Computed values

skutterudite IrAs3, arsenic vacancy defect, at the chemical potential limit most favorable to the defect / r²SCAN with HSE06 band edges (remark: further charges may be stable) / midgap formation energy 2.91 eV
Ni3P-type Ta3Ge, Se at infinite dilution / r2SCAN meta-GGA (remark: it replaces Ge) / solution energy at the solubility limit 0.76 eV / relaxation volume ΔV_rel -0.9 Å³ per solute atom